First-principles data

FeB-type TiSi [Pnma]
functional: DFT-PBEsol
distance from Ti to its farthest first-shell neighbor: 2.742 Å

TiTaO4 [Cmmm], -3% uniaxial strain along [010]
functional: DFT-PBE
distance from Ti to its farthest first-shell neighbor: 2.028 Å
average transverse strain: 0.619 %

HfGe2TiO8 [C2/m], biaxial ε_∥ = +2%, (010) plane
functional: DFT (r2SCAN)
distance from Ti to its farthest first-shell neighbor: 2.079 Å
out-of-plane strain normal to (010): -1.134 %

hafnium titanate (HfTiO4) [Pmn21]
functional: DFT-PBEsol
distance from Ti to its farthest first-shell neighbor: 1.994 Å

Ba3ZrTi2O9 [Pmm2]
functional: DFT-PBE
distance from Ti to its farthest first-shell neighbor: 2.059 Å

ZrHfTi2O8 [P-1], biaxial ε_∥ = -2%, (001) plane
functional: DFT-PBE
distance from Ti to its farthest first-shell neighbor: 2.006 Å
out-of-plane strain normal to (001): 1.540 %

ZrTaTi2Si4 [Cmmm], -0.5% [100] uniaxial strain
functional: DFT-PBEsol
distance from Ti to its farthest first-shell neighbor: 2.921 Å
average transverse strain: 0.157 %

MgZr2TiBi2 [Immm], biaxial ε_∥ = -1%, (001) plane
functional: DFT-PBE
distance from Ti to its farthest first-shell neighbor: 3.164 Å
out-of-plane strain normal to (001): 0.678 %

TiVSi4 [Amm2], biaxial ε_∥ = +3.6%, (001) plane
functional: DFT-PBEsol
distance from Ti to its farthest first-shell neighbor: 2.768 Å
out-of-plane strain normal to (001): -2.400 %

TiW2NbO8 [P2/m], biaxial ε_∥ = +1%, (010) plane
functional: DFT-PBEsol
distance from Ti to its farthest first-shell neighbor: 2.025 Å
out-of-plane strain normal to (010): -0.860 %

Hf2TiNbN4 [Pmn21], biaxial ε_∥ = +1%, (001) plane
functional: DFT-PBE
distance from Ti to its farthest first-shell neighbor: 2.259 Å
out-of-plane strain normal to (001): -0.538 %

HfTi3 [Imm2], +1.2% uniaxial strain along [100]
functional: DFT-PBEsol
distance from Ti to its farthest first-shell neighbor: 3.027 Å
average transverse strain: -0.436 %